Simulation summary

r2SCAN+rVV10 with HSE06 band edges run on zinc-blende GaSb (space group F-43m), Rh on Ga's site, in the growth that favours it most, with chemical potentials relative to the elements of -1.27 eV for Rh and -0.26 eV for Ga (remark: an unsure finite-size correction; not checked against measurements) finished: defect formation energy at the valence band maximum (q = -1) = 2.87 eV, defect formation energy at the valence band maximum (q = -2) = 3.79 eV, defect formation energy at the valence band maximum (q = -3) = 5.20 eV
r2SCAN with a full core hole run on amorphous In-Ga-Zn oxide (In:Ga:Zn = 1:3:6), mean spectrum of 8 random O atoms, defect-free, quenched sample 8, 1 eV broadening, energy scale calibrated to ZnO's measured peak (remark: not checked against measurements; a learned potential made the glass) finished: height of the only peak in the O K-edge absorption cross-section = 1.01 Mb
HSE06 run on O interstitial near the amorphous ZrO2/amorphous Al2O3 interface, a-Al2O3, 1.2 Å from interface 2, neighbours 1 Al + 1 O + 1 Zr at q = 0, 2 Al + 1 Zr at q = -2 (remark: one site in one model; the defect moves or rebonds away from this site; its depth differs with its charge) finished: net magnetic moment (spin only) in charge state -2 = 0.00 μ_B, shortest bond length of the O atom, to Al, charge state -2 = 1.857 Å, IAO atomic charge of O for the defect in charge state -2 = -0.81 e
r2SCAN+rVV10 run on a single Ga adatom on Cu(100) finished: shortest adatom–Cu bond length at the global-minimum site = 2.42 Å, height above the topmost atom of the clean surface at the most stable adsorption site = 1.63 Å, Bader charge at the most stable site = 0.22 e, absolute Hirshfeld spin moment of the adatom at its most stable site = 0.00 μ_B
rev-vdW-DF2 run on NiAl(100) surface reaction AlH2(N(CH3)3) → AlH2 + N(CH3)3 (Al termination, all species adsorbed) (remark: this method missed its lab check; only an estimate, as no saddle converged) finished: forward activation barrier from the adsorbed reactant = 0.89 eV
PBEsol on HSE06 geometries run on 4H-SiC, Al_Si-O_C complex, 4H polytype, charge 0, spin 1/2, on the hexagonal site of C and the quasi-cubic site of Si, about C1 symmetry, nucleus: Si with 4 C at 1.87 to 1.89 Å, 2.9 Å from the atom with the most spin, the 2nd highest in isotropic coupling's size of 3 such finished: Voronoi spin population of the atom = 0.029 electrons
PBEsol on HSE06 geometries run on monoclinic HfO2 (space group P21/c), Sn on Hf's site next to Y on Hf's site, charge 0, spin 1/2, about C1 symmetry finished: total spin population on the Hf atoms = -0.02 electrons, total spin population on the O atoms = 1.01 electrons, total spin population on the Sn atoms = 0.00 electrons, total spin population on the Y atoms = 0.01 electrons
rev-vdW-DF2 run on step Si(CH3)(CHCH2)* → SiCHCH2* + CH3* on the θ phase of CuAl2, (101) facet, Al/Cu-terminated (remark: not checked against measurements; the surface itself rearranges) finished: reaction energy E_rxn, non-interacting separate adsorbates = 0.14 eV
HSE06 on r2SCAN+rVV10 geometries run on polar orthorhombic (Pca21) HfO2 with uncompensated vacancies on 3.12% of the O sites, (001) film at +2% biaxial strain, Hf32O62 cell, uniform polarization reversal with the polar and spacer layers swapping roles (remark: not checked against measurements; the path passes a structure below both polar states) finished: polarization switching barrier = 26.2 meV per formula unit
PBEsol ΔSCF on r2SCAN+rVV10 geometries run on clean TiN(100), C atom (in C4H10Al; bonded to 3 H and C; one of 2 alike) of the adsorbed product of the step AlEt3 → AlEt2* + Et*, areal coverage of 0.86 per square nanometer (remark: its lab check passed, but had no case like this; the product may have lower forms; the hole is probably overscreened in this small cell) finished: C 1s core-level binding energy relative to EF (calibrated against one experimental peak) = 285.36 eV
r2SCAN on r2SCAN+rVV10 geometries run on bare Ru(0001), C atom (bonded to H, O and 2 C; C-O 1.43 Å, C-C 1.51 to 1.52 Å; one of 3 alike) of intact adsorbed Hf(OiPr)4, coverage 0.63 per nm² finished: Q_Bader of C (ground state) = 0.56 e, final-state Bader charge of C, including the core-hole charge = -0.57 e, adsorbate Bader electron gain in the core-hole state (overstates charge transfer) = 0.50, range (max − min) of C 1s shifts over like atoms in the initial-state approximation = 0.19 eV
PBEsol run on HfO2:La (Pca2₁, La on 6.25% of cation sites, 1.56% of O sites vacant for charge balance), dopants filling adjacent (010) cation planes in turn, zero stress, Hf30La2O63 supercell, single domain, axis 1 ∥ long axis, axis 3 ∥ P (fluorite reference) (remark: not checked against measurements) finished: piezoelectric charge constant d33 = -2.8 pm/V, piezoelectric charge constant d31 = -3.8 pm/V, piezoelectric charge constant d32 = -1.7 pm/V, piezoelectric charge constant d15 = -4.6 pm/V, piezoelectric charge constant d24 = 7.1 pm/V, effective d33,f of a film clamped by its substrate, along c = -4.49 pm/V
optB86b-vdW on r2SCAN geometries run on TiC (space group Fm-3m, no. 225), Li in solid solution, chemical potentials bounded by the elemental phases or spontaneous vacancy formation, competing compounds not considered (remark: the same calculation in r2SCAN missed its lab check; this route is in doubt) finished: Q (V_Ti mechanism, equilibrium, Ti-rich, from the most stable site) = 9.61 eV, C-rich equilibrium activation enthalpy of diffusion via V_Ti, with its most stable site as the zero of energy = 7.89 eV
r2SCAN run on amorphous gallium zinc oxide with an atomic Ga:Zn ratio of 1:5, O atom (bonded to 4 Zn; 3.09 Å from the defect) at an O vacancy (charge 0; the missing O was bonded to 4 Zn; nearest metals Zn at 1.6 Å, Zn at 1.7 Å, Zn at 1.7 Å, Zn at 2.0 Å and Zn at 3.1 Å) (remark: not checked against measurements; a learned potential made the glass; with the core hole its sign may differ) finished: initial-state ΔBE(O 1s) vs. the O mean in the defect-free film = 0.09 eV, initial-state O 1s core-level binding energy shift relative to the same atom in the defect-free structure = 0.06 eV
harmonic transition-state theory on rev-vdW-DF2 run on the reaction SiH2I2* → SiHI2* + H* on Si-terminated C54-TiSi2(111) precovered with 3.9 (Cp) per nm², 1.82 nm² cell (remark: this method missed its lab check on clean surfaces' barriers; the layer has a lower arrangement that the search missed; the layer rearranges into a higher form than its reference, and a lower one may exist; any barrier to entering the layer is left out; only an estimate, as no saddle converged) finished: log10 of the probability of reaction per impinging gas molecule at 300 °C, provided the layer does not block it = -9.5
HSE06 run on monoclinic ZrO2, Ga_Zr-F_i complex, q = -1, S = 1/2, approximately C1 symmetry (remark: this charge is never the stable one) finished: total spin population on the F atoms = 0.00 electrons, total spin population on the Ga atoms = 0.00 electrons, total spin population on the O atoms = 1.04 electrons, total spin population on the Zr atoms = -0.04 electrons